DFT results

Calculations on Al2VO7B2 (R32, rhombohedral) with r2SCAN+U yield a bulk over shear modulus of 2.55, a longitudinal sound speed of 8.13 km/s, a transverse sound speed of 4.13 km/s, a mean sound speed of 4.62 km/s, a Debye temperature of 600 K and a minimum lattice thermal conductivity of 1.7 W/(m K).
With r2SCAN, we obtain for ordered Y3Mg0.5Zn0.5 (I4/mmm, tetragonal) (remark: metallic, and in good metals electrons carry most of the heat) a bulk over shear modulus of 1.51, a longitudinal sound speed of 4.31 km/s, a transverse sound speed of 2.55 km/s, a mean sound speed of 2.83 km/s, a Debye temperature of 273 K and a minimum lattice thermal conductivity of 0.55 W/(m K).
Calculations on calcium bismuth tantalate (Cmc2_1, orthorhombic) with r2SCAN yield a bulk over shear modulus of 1.23, a longitudinal sound speed of 4.49 km/s, a transverse sound speed of 2.80 km/s, a mean sound speed of 3.09 km/s, a Debye temperature of 388 K and a minimum lattice thermal conductivity of 1.0 W/(m K).
With r2SCAN, we obtain for AlGa4Mg3 (Pmma, orthorhombic) (remark: metallic, and in good metals electrons carry most of the heat) a bulk over shear modulus of 3.60, a longitudinal sound speed of 4.22 km/s, a transverse sound speed of 1.90 km/s, a mean sound speed of 2.14 km/s, a Debye temperature of 243 K and a minimum lattice thermal conductivity of 0.65 W/(m K).
Calculations on Y3LaB24 (P4/mmm, tetragonal) with r2SCAN (remark: metallic, and in good metals electrons carry most of the heat) yield a bulk over shear modulus of 1.83, a longitudinal sound speed of 8.80 km/s, a transverse sound speed of 4.95 km/s, a mean sound speed of 5.51 km/s, a Debye temperature of 764 K and a minimum lattice thermal conductivity of 2.3 W/(m K).
Calculations on IrMn3Ti4 (Pmmm, orthorhombic) with r2SCAN (remark: metallic, and in good metals electrons carry most of the heat) yield a bulk over shear modulus of 1.87, a longitudinal sound speed of 5.55 km/s, a transverse sound speed of 3.10 km/s, a mean sound speed of 3.45 km/s, a Debye temperature of 429 K and a minimum lattice thermal conductivity of 1.1 W/(m K).
Calculations on CuRuLa2C (P4/mmm, tetragonal) with r2SCAN (remark: metallic, and in good metals electrons carry most of the heat) yield a bulk over shear modulus of 2.64, a longitudinal sound speed of 4.56 km/s, a transverse sound speed of 2.29 km/s, a mean sound speed of 2.56 km/s, a Debye temperature of 274 K and a minimum lattice thermal conductivity of 0.65 W/(m K).
With r2SCAN, we obtain for Mg3TiPd4 (P4/mmm) (remark: metallic, and in good metals electrons carry most of the heat) a bulk over shear modulus of 4.88, a longitudinal sound speed of 4.31 km/s, a transverse sound speed of 1.73 km/s, a mean sound speed of 1.96 km/s, a Debye temperature of 232 K and a minimum lattice thermal conductivity of 0.68 W/(m K).
With r2SCAN, we obtain for Al6Rh5Mg (Immm, orthorhombic) (remark: metallic, and in good metals electrons carry most of the heat) a bulk over shear modulus of 2.10, a longitudinal sound speed of 6.40 km/s, a transverse sound speed of 3.45 km/s, a mean sound speed of 3.86 km/s, a Debye temperature of 479 K and a minimum lattice thermal conductivity of 1.3 W/(m K).
Calculations on Co4FeGe (C2/m, monoclinic) with r2SCAN (remark: metallic, and in good metals electrons carry most of the heat) yield a bulk over shear modulus of 2.06, a longitudinal sound speed of 5.86 km/s, a transverse sound speed of 3.18 km/s, a mean sound speed of 3.55 km/s, a Debye temperature of 468 K and a minimum lattice thermal conductivity of 1.3 W/(m K).
Calculations on Sr6IrN (C2/m) with r2SCAN+rVV10 (remark: metallic, and in good metals electrons carry most of the heat) yield a bulk over shear modulus of 1.64, a longitudinal sound speed of 3.06 km/s, a transverse sound speed of 1.77 km/s, a mean sound speed of 1.97 km/s, a Debye temperature of 175 K and a minimum lattice thermal conductivity of 0.33 W/(m K).
With r2SCAN, we obtain for La2PdPt3Ga2 (P3m1) (remark: metallic, and in good metals electrons carry most of the heat) a bulk over shear modulus of 3.00, a longitudinal sound speed of 3.69 km/s, a transverse sound speed of 1.77 km/s, a mean sound speed of 1.99 km/s, a Debye temperature of 216 K and a minimum lattice thermal conductivity of 0.53 W/(m K).
Calculations on CoNb2Ti2 (I4/mmm, tetragonal) with r2SCAN (remark: metallic, and in good metals electrons carry most of the heat) yield a bulk over shear modulus of 2.85, a longitudinal sound speed of 5.55 km/s, a transverse sound speed of 2.71 km/s, a mean sound speed of 3.05 km/s, a Debye temperature of 361 K and a minimum lattice thermal conductivity of 0.97 W/(m K).
Calculations on tetragonal LiMnO2 (I41/amd) with r2SCAN+U yield a bulk over shear modulus of 1.56, a longitudinal sound speed of 7.06 km/s, a transverse sound speed of 4.15 km/s, a mean sound speed of 4.60 km/s, a Debye temperature of 652 K and a minimum lattice thermal conductivity of 1.9 W/(m K).
Calculations on Pt3Co (I4/mmm, tetragonal) with r2SCAN (remark: metallic, and in good metals electrons carry most of the heat) yield a bulk over shear modulus of 2.62, a longitudinal sound speed of 4.45 km/s, a transverse sound speed of 2.24 km/s, a mean sound speed of 2.51 km/s, a Debye temperature of 307 K and a minimum lattice thermal conductivity of 0.84 W/(m K).
Calculations on WSiO5 (C2/c, monoclinic) with r2SCAN yield a bulk over shear modulus of 1.38, a longitudinal sound speed of 5.49 km/s, a transverse sound speed of 3.34 km/s, a mean sound speed of 3.69 km/s, a Debye temperature of 472 K and a minimum lattice thermal conductivity of 1.3 W/(m K).